Calculated properties

amorphous As32Si25Te43; r2SCAN+rVV10 (remark: a learned potential made the glass); harmonic heat capacity (500 K): 0.282 J/(g K); harmonic heat capacity (600 K): 0.285 J/(g K)
BN glass (atomic ratio B:N = 76:24, 2.393 g/cm3); r2SCAN+rVV10 (remark: a learned potential made the glass); harmonic heat capacity (100 K): 0.159 J/(g K); harmonic heat capacity (150 K): 0.369 J/(g K); harmonic heat capacity (200 K): 0.602 J/(g K); harmonic heat capacity (250 K): 0.824 J/(g K); harmonic heat capacity (300 K): 1.02 J/(g K); harmonic heat capacity (400 K): 1.33 J/(g K)
Al–Si–K–O glass (19.7 at.% Al, 15 at.% Si, 3.9 at.% K and 61.5 at.% O); r2SCAN+rVV10 (remark: a learned potential made the glass); harmonic heat capacity (100 K): 0.279 J/(g K); harmonic heat capacity (150 K): 0.433 J/(g K); harmonic heat capacity (200 K): 0.562 J/(g K); harmonic heat capacity (250 K): 0.670 J/(g K); harmonic heat capacity (300 K): 0.758 J/(g K); harmonic heat capacity (400 K): 0.888 J/(g K)
Al–La–Hf–O glass (17.2 at.% Al, 12.2 at.% La, 8.8 at.% Hf and 61.8 at.% O); r2SCAN+rVV10 (remark: a learned potential made the glass); harmonic heat capacity (100 K): 0.162 J/(g K); harmonic heat capacity (150 K): 0.241 J/(g K); harmonic heat capacity (200 K): 0.304 J/(g K); harmonic heat capacity (250 K): 0.352 J/(g K); harmonic heat capacity (300 K): 0.388 J/(g K); harmonic heat capacity (400 K): 0.436 J/(g K)
amorphous Ti75Al25; r2SCAN (remark: a learned potential made the glass; some cells are partly ordered); harmonic heat capacity (100 K): 0.297 J/(g K); harmonic heat capacity (150 K): 0.414 J/(g K); harmonic heat capacity (200 K): 0.476 J/(g K); harmonic heat capacity (250 K): 0.510 J/(g K); harmonic heat capacity (300 K): 0.531 J/(g K); harmonic heat capacity (400 K): 0.553 J/(g K)
amorphous Zr46Hf31Ta23 oxide; r2SCAN+rVV10 (remark: a learned potential made the glass); harmonic heat capacity (500 K): 0.400 J/(g K); harmonic heat capacity (600 K): 0.414 J/(g K)
amorphous Si83La17 oxide; r2SCAN+rVV10 (remark: a learned potential made the glass); harmonic heat capacity (500 K): 0.749 J/(g K); harmonic heat capacity (600 K): 0.794 J/(g K)
Mg–Zr–O glass (20 at.% Mg, 20 at.% Zr and 60 at.% O); r2SCAN+rVV10 (remark: a learned potential made the glass); harmonic heat capacity (500 K): 0.681 J/(g K); harmonic heat capacity (600 K): 0.704 J/(g K)
amorphous Hf50Zr31Si19 oxide; r2SCAN+rVV10 (remark: a learned potential made the glass); harmonic heat capacity (500 K): 0.422 J/(g K); harmonic heat capacity (600 K): 0.438 J/(g K)
Hf–Al–Si–O–N glass (16.6 at.% Hf, 15.8 at.% Al, 8.1 at.% Si, 32.8 at.% O and 26.8 at.% N); r2SCAN+rVV10 (remark: a learned potential made the glass); harmonic heat capacity (100 K): 0.132 J/(g K); harmonic heat capacity (150 K): 0.208 J/(g K); harmonic heat capacity (200 K): 0.275 J/(g K); harmonic heat capacity (250 K): 0.329 J/(g K); harmonic heat capacity (300 K): 0.372 J/(g K); harmonic heat capacity (400 K): 0.431 J/(g K)
FeBP glass (atomic ratio Fe:B:P = 65:16:19); r2SCAN (remark: a learned potential made the glass); harmonic heat capacity (500 K): 0.535 J/(g K); harmonic heat capacity (600 K): 0.545 J/(g K)
CoNbB glass (atomic ratio Co:Nb:B = 63:13:24); r2SCAN (remark: a learned potential made the glass); harmonic heat capacity (500 K): 0.451 J/(g K); harmonic heat capacity (600 K): 0.460 J/(g K)
Ta–La–Si–Ti–O glass (16.8 at.% Ta, 6.6 at.% La, 5.7 at.% Si, 2.5 at.% Ti and 68.4 at.% O); r2SCAN+rVV10 (remark: a learned potential made the glass); harmonic heat capacity (500 K): 0.404 J/(g K); harmonic heat capacity (600 K): 0.420 J/(g K)
Al–Ta–O glass (22.8 at.% Al, 12.3 at.% Ta and 64.9 at.% O); r2SCAN+rVV10 (remark: a learned potential made the glass); harmonic heat capacity (500 K): 0.547 J/(g K); harmonic heat capacity (600 K): 0.573 J/(g K)
Si–Sr–Ca–O glass (22.8 at.% Si, 12.7 at.% Sr, 3.1 at.% Ca and 61.4 at.% O); r2SCAN+rVV10 (remark: a learned potential made the glass); harmonic heat capacity (100 K): 0.255 J/(g K); harmonic heat capacity (150 K): 0.369 J/(g K); harmonic heat capacity (200 K): 0.458 J/(g K); harmonic heat capacity (250 K): 0.529 J/(g K); harmonic heat capacity (300 K): 0.586 J/(g K); harmonic heat capacity (400 K): 0.670 J/(g K)
GaTeS glass (atomic ratio Ga:Te:S = 17:50:33); r2SCAN+rVV10 (remark: a learned potential made the glass; the alloy has partly unmixed); harmonic heat capacity (500 K): 0.282 J/(g K); harmonic heat capacity (600 K): 0.284 J/(g K)